Calculated properties

compound & symmetry & case & method & E$_{f}$ [eV] \\
\hline
hexagonal Al1 Cd1 La3 S7 & P6$_{3}$ & neutral native Al interstitial ($\mathrm{Al_{i}}$), 24-atom host supercell, chemical potentials taken from the elemental phases & r2SCAN meta-GGA & 2.71 \\